Computed values

According to PBE, Ru (Fm-3m) has a D(E) averaged from about 0.2 eV below to about 0.2 eV above E_F of 1.111 states/eV per atom, a mean carrier speed at the Fermi energy of 6.655 10⁵ m/s, a Voigt–Reuss–Hill shear modulus of 183.0 GPa, an E_VRH of 458.1 GPa, a C11 of 468.8 GPa and a C12 of 226.9 GPa. In experiments on Ru (P63/mmc), the shear modulus is 172 GPa and the Young's modulus is 412 GPa.